Calculations on lanthanum palladium selenide (La2Pd2Se) [R-3m] with r²SCAN+rVV10 yield a permittivity at 633 nm (ε1) of 3.3 and a permittivity at 633 nm (ε2) of 11.
With r²SCAN, we obtain for Cu3Mo2O8(OH)2 [P2_1/c] a gap slope with pressure of -36.2 meV/GPa, a theoretical gap slope with log volume of 1.83 eV, a theoretical least direct gap slope with log volume of 1.71 eV, a log moment slope with log volume of 0.08 and a hydrostatic bulk modulus of 50.6 GPa.